DFT results

Crystal, Space group, Case, Functional, Remark, Result, experiment
SrSc₂HfGe₂, I4mm, -, r2SCAN meta-GGA, "doubtful: the average over energy may be far from the value at the Fermi level itself, and can even change the other way", density of electronic states g(E) within roughly 0.4 eV on either side of the Fermi level 0.922 states/eV per atom, -
NbVO₅, P2/m, -, DFT (PBEsol), doubtful: it relaxed to a cell whose proportions differ from the given one's by over 8%, V/N 15.5 Å3/atom, -
InN, F-43m, "neutral In vacancy, 32-atom cell", DFT (PBEsol), -, total magnetic moment per cell 3.052 Bohr magnetons, -
In₃AlP₄, P3m1, "(112̄0) surface plane, 4.1 Å thick", DFT (PBEsol), -, ionization potential 5.71 eV, -
CoFe, Imma, "(001) surface plane, 15.9 Å thick", DFT (PBEsol), -, WF 5.02 eV, -
Si2CGe, R3m, "neutral C-on-Ge antisite, 28-atom cell, from the pure elements", DFT (PBE), -, ΔE_f -0.84 eV, -
wurtzite SiGe, -, -, r2SCAN meta-GGA, doubtful: it includes the strain energy of another functional's geometry, ΔE_f 0.04 eV/atom, -
Y₂Sc₃N₅, C2/m, "O incorporated on the N sublattice (next to 3 Sc and 3 Y), site fraction 1/15", RPBE, doubtful: it includes the strain energy of another functional's geometry, energy of substitution -3.07 eV, -
alpha-stannous oxide, P4/nmm, -, optB88-vdW, -, ΔE_f -1.43 eV/atom, formation enthalpy = -67.7 kcal/mol (291 K)
TaNbC, P3m1, "(11-20) surface, 4.7 Å film", DFT (PBE), -, density of electronic states g(E) within roughly 0.2 eV on either side of the Fermi level 0.781 states/eV per atom, -
Na₂TaNbO₆, P4mm, -, MACE-MPA-0 (machine-learned potential), -, B_0 134 GPa, -
orthorhombic platinum silicide, -, "(010) surface plane, 5.4 Å thick", DFT (PBE), -, surface energy 1.40 J m-2, -